First-principles data

GW (G0W0@PBE) gives GaBP2 (space group R3m) a calculated lowest direct bandgap of 2.030 eV.
LDA predicts that ZrTi₂GeO₈ (space group P2) (+1.5% uniaxial strain along [010]) has a calculated electronic band gap of 2.63 eV.
GGA-PBE predicts that In₂GaAlSb₄ (space group R3m) has a density ρ of 5.075 g/cm3, a mean nearest-neighbor separation of 2.741 Å, a unit-cell edge length a of 4.549 Å, a c-axis lattice parameter of 44.55 Å and a ⟨d⟩ from the Sb site to its 4 NNs of 2.787 Å.
HSE06@PBE gives Y₂TaNbO₈ (space group Immm) a calculated lowest direct bandgap of 4.410 eV.